Simulation summary

Measurements on AlN (wurtzite, P63mc) find a formation enthalpy of -318.4 kJ/mol (300 K). Within PBE+D3, AlN [F-43m] (remark: doubtful: it includes the strain energy of another functional's geometry) is found to have a ΔE_f of -1.40 eV atom⁻¹.
InGa2Al3P6 [Cm] was studied in GGA-PBEsol, where its ΔE_f equals -0.44 eV atom⁻¹.
CaCo2Ge2 [I4/mmm] was studied in optB86b-vdW (remark: doubtful: it includes the strain energy of another functional's geometry), where its ΔE_f equals -0.51 eV atom⁻¹.
In2Ga2AlSb5 [C2221] was studied in LDA (remark: doubtful: it includes the strain energy of another functional's geometry), where its ΔE_f equals -0.12 eV atom⁻¹.
In the lab, Ga2O3 (C2/m) shows a formation enthalpy of -1091 kJ/mol, or -2.261 eV/atom. monoclinic Ga2O3 was studied in r²SCAN (remark: doubtful: it includes the strain energy of another functional's geometry), where its ΔE_f equals -2.11 eV atom⁻¹.
Within WC, a sheet of TiZr2S6 is found to have a ΔE_f of -1.59 eV atom⁻¹.
A sheet of ScGe2SbS5 [P3m1] (1L nanosheet) was studied in SevenNet-0 (machine-learned potential) (remark: doubtful: it includes the strain energy of another functional's geometry), where its ΔE_f equals -0.63 eV atom⁻¹.
Al10As2Sb3P5 [Pm] was studied in GGA-PBEsol, where its ΔE_f equals -0.36 eV atom⁻¹.